| Formula | Space group | Functional | Electronic density of states near the Fermi level (within about 0.2 eV) [states/eV per atom] | Fermi velocity averaged over the Fermi surface [10⁵ m/s] | Spin polarization around the Fermi energy [%] | Maximum site-projected spin moment [μ_B] |
|---|---|---|---|---|---|---|
| FePtCo | #44 | PBE+rVV10L | 1.134 | 2.688 | -69.64 | 2.809 |